Calculated properties

[HSE06 ΔSCF on r2SCAN+rVV10 geometries] bare monoclinic HfO2(001), surface Hf atom (bonded to 6 O, and to F of the adsorbate; 1.1 Å below the adsorbate-free surface's top heavy atom) beside reacted MoF6 (split into F4Mo (on Hf and O) and 2 × F (on Hf)), coverage 0.95 per nm² (remark: its lab check passed, but had no case like this; the surface is metastable, as it has a lower form; other products may be lower; less sure for a transition metal in a compound): core-level Hf 4f7/2 binding-energy shift (relative to the substrate's own line) = -0.03 eV